Simulation summary

Calculations on MoWTa [Cmmm, no. 65] with DFT-r2SCAN yield a mean separation ⟨d⟩ between tantalum and its 8 closest neighbors of 2.783 angstrom.

With DFT-r2SCAN, we obtain for ordered Ta0.5Nb0.5W6 [Cmmm, no. 65] a mean separation ⟨d⟩ between tantalum and its 8 closest neighbors of 2.791 angstrom.

With DFT-r2SCAN, we obtain for Mo2WTa3 [Amm2, no. 38] a mean separation ⟨d⟩ between tantalum and its 8 closest neighbors of 2.807 angstrom.